Calculated properties

r²SCAN+rVV10 run on pristine (100) surface of TiN, H2O adsorbed on a full inhibitor layer of butylphosphonic acid (bound by BuPO3H2 → PC4H10O3* + ½ H2; 5.6 per nm²), 1.78 nm² of surface per supercell (remark: this method missed its lab check on layers' densities and losses; its electronic state is in doubt) finished: non-dissociative adsorption energy (negative if bound) = -0.15 eV
rev-vdW-DF2//r²SCAN+rVV10 run on (0001) facet of hexagonal La2O3 bearing 10.0 hydroxyl (OH) groups per square nanometer, (cyclopentadienyl)tris(dimethylamido)hafnium adsorbed, 1.20 nm² of surface per supercell (remark: not checked against measurements; includes a rearrangement of the surface; the slab has a lower form; the surface has many forms, and lower ones may exist) finished: non-dissociative adsorption energy (negative if bound) = -1.01 eV
optB88-vdW//r²SCAN+rVV10 run on amorphous InGaZnO4 with 6.9 OH per nm², MoOCl4 adsorbed, 1.16 nm² cell (remark: not checked against measurements; includes a rearrangement of the surface; one patch of a glass that a learned potential made; the adsorbed molecule has a nearly broken bond; the slab has a lower form) finished: non-dissociative adsorption energy (negative if bound) = -2.40 eV
r²SCAN+rVV10 run on OH-terminated wz-CoO(0001), 5.7 bridge-bonded OH per nm², a model for cobalt's native oxide, MoO2Cl2 adsorbed on a full inhibitor layer of butanethiol (bound by BuSH + OH* → C4H9S* + H2O; 5.7 per nm²), 1.40 nm² of surface per supercell (remark: not checked against measurements) finished: non-dissociative adsorption energy (negative if bound) = -0.35 eV
ωB97M-V//r²SCAN+rVV10 run on amorphous Si3N4 with 4.3 NH2 and 4.3 NH per nm², dicobalt hexacarbonyl tert-butylacetylene adsorbed, 1.16 nm² cell (remark: not checked against measurements; a lower, reacted state exists; its electronic state is in doubt; one patch of a glass that a learned potential made; the slab has a lower form) finished: non-dissociative adsorption energy (negative if bound) = -1.01 eV
optB88-vdW//r²SCAN+rVV10 run on bare W(110), WOCl4 adsorbed on a full inhibitor layer of (dimethylamino)trimethylsilane (bound by SiMe3(NMe2) → SiC5H14N* + ½ H2; 2.0 per nm²), less one molecule per cell,, 1.48 nm² cell (remark: not checked against measurements) finished: non-dissociative adsorption energy (negative if bound) = -4.18 eV
r²SCAN+rVV10 run on α-cristobalite SiO2(101) with 4.9 single silanols per nm², MoCl5 adsorbed on a full inhibitor layer of (dimethylamino)trimethylsilane (bound by SiMe3(NMe2) + H* → SiC3H9* + C2H7N; 2.5 per nm²), less one molecule per cell,, 1.63 nm² cell (remark: not checked against measurements) finished: non-dissociative adsorption energy (negative if bound) = -0.77 eV
optB88-vdW//r²SCAN+rVV10 run on bare cobalt(0001), bis(cyclopentadienyl)dimethylhafnium adsorbed, 0.84 nm² of surface per supercell (remark: not checked against measurements) finished: non-dissociative adsorption energy (negative if bound) = -1.05 eV
HSE06-D3(BJ)//r²SCAN+rVV10 run on hydroxylated ZrO2(-111) in the monoclinic phase, with 4.5 bridging OH/nm², MoCl5 adsorbed on a full inhibitor layer of butanal (bound by butanal + H* → C4H9O*; 3.0 per nm²), less one molecule per cell,, 1.33 nm² of surface per supercell (remark: not checked against measurements) finished: non-dissociative adsorption energy (negative if bound) = -1.86 eV
optB88-vdW//r²SCAN+rVV10 run on a-WO3 with 4.1 OH/nm² (W native oxide model), HfCl4 adsorbed on a full inhibitor layer of 3-hexyne (bound by hexyne + H* → C6H11*; 2.7 per nm²), 1.46 nm² of surface per supercell (remark: not checked against measurements; one patch of a glass that a learned potential made) finished: non-dissociative adsorption energy (negative if bound) = -0.63 eV
rev-vdW-DF2//r²SCAN+rVV10 run on bare Cu(111), bis(1-dimethylamino-2-propoxo)copper adsorbed, 1.48 nm² cell (remark: this method missed its lab check on desorption; a lower, reacted state exists) finished: non-dissociative adsorption energy (negative if bound) = -2.21 eV
rev-vdW-DF2//r²SCAN+rVV10 run on bare ruthenium(0001), bis(1-dimethylamino-2-propoxo)copper adsorbed, 1.57 nm² of surface per supercell (remark: this method missed its lab check on desorption; the adsorbed molecule has a nearly broken bond) finished: non-dissociative adsorption energy (negative if bound) = -4.08 eV
r²SCAN+rVV10 run on a-HfO2 with a surface OH coverage of 6.7 per nm², ZrCl4 adsorbed on a full inhibitor layer of (dimethylamino)trimethylsilane (bound by SiMe3(NMe2) + H* → SiC3H9* + C2H7N; 2.5 per nm²), 1.19 nm² of surface per supercell (remark: not checked against measurements; one patch of a glass that a learned potential made) finished: non-dissociative adsorption energy (negative if bound) = -1.22 eV
optB88-vdW//r²SCAN+rVV10 run on F-terminated amorphous Al2O3 (7.2 F nm⁻²), tetrakis(dimethylamido)hafnium adsorbed on a full inhibitor layer of aniline (bound by aniline → aniline*; 0.9 per nm²), 1.11 nm² of surface per supercell (remark: not checked against measurements; one patch of a glass that a learned potential made; the slab has a lower form) finished: non-dissociative adsorption energy (negative if bound) = -1.68 eV
r²SCAN+rVV10 run on Cu2O(100) with 5.6 bridging OH per nm² (a model of copper's native oxide), carrying the product of Ru(cymene)(chd) → C16H21Ru* + H* (by C-H scission, and then H2O leaves to the gas, taking the surface's OH with it), H2 adsorbed, 1.43 nm² of surface per supercell (remark: not checked against measurements; the precursor's own reaction is doubtful) finished: non-dissociative adsorption energy (negative if bound) = -0.10 eV
rev-vdW-DF2//r²SCAN+rVV10 run on clean NiSi(010) (Pnma setting, b the shortest axis), tetrakis(dimethylamido)hafnium adsorbed on a full inhibitor layer of aniline (bound by aniline → C6H6N* + H*; 2.7 per nm²), less one molecule per cell,, 1.13 nm² of surface per supercell (remark: not checked against measurements; the slab has a lower form) finished: non-dissociative adsorption energy (negative if bound) = -1.00 eV
r²SCAN+rVV10 run on Mo(110) with a (2×1) overlayer of 0.5 ML O in threefold hollow sites, (cyclopentadienyl)tris(dimethylamido)hafnium adsorbed, 1.12 nm² of surface per supercell (remark: not checked against measurements; crowded by its periodic images) finished: non-dissociative adsorption energy (negative if bound) = -1.99 eV
rev-vdW-DF2//r²SCAN+rVV10 run on bare TaN(100), cubic phase, distorted, bis(dimethylamino)dimethylsilane adsorbed, 1.54 nm² of surface per supercell (remark: not checked against measurements; a structure isn't fully relaxed; its electronic state is in doubt; the ideal slab's distortion is peculiar to this cell) finished: non-dissociative adsorption energy (negative if bound) = -2.05 eV
r²SCAN+rVV10 run on disordered RuO2/Ru(0001) with 3.8 OH nm⁻², a stand-in for ruthenium's native oxide, tricarbonyl(trimethylenemethane)ruthenium adsorbed on a full inhibitor layer of acetylacetone (enol) (bound by Hacac + OH* → C5H7O2* + H2O; 2.5 per nm²), less one molecule per cell,, 1.57 nm² of surface per supercell (remark: not checked against measurements; one patch of a glass that a learned potential made) finished: non-dissociative adsorption energy (negative if bound) = -0.89 eV